First-principles data

* tetragonal LiMn₂F₆ [P4₂/mnm]: r²SCAN net magnetic moment μ 1.00 Bohr magnetons per atom
* orthorhombic Cs₃CrMn₂As₃ [Cmme]: r²SCAN theoretical band-gap energy 0.00 eV
* CsBaF3 [R3c]: HSE06 theoretical Eg^dir 7.60 eV, density ρ 4.30 g/cm³, ΔE vs. competing phases 40 meV per atom
* trigonal SrAs₂O₆ [P-31m]: PBEsol, Reuss's bound at 300 K BR (300 K, PBEsol) 107 GPa
* hexagonal Li₂SrTiO₄ [P6₃cm]: HSE06 theoretical band-gap energy 5.56 eV
* tetragonal RhPd₂Pt₅ [I4/mmm]: PBE formation enthalpy -0.01 eV/atom
* trigonal Tc₃N₂ [P3m1]: r²SCAN rigidity modulus 148 GPa, tensile modulus 388 GPa
* cubic ScOs₄B₄ [F-43m], NSP calculation: PBE formation enthalpy 0.01 eV/atom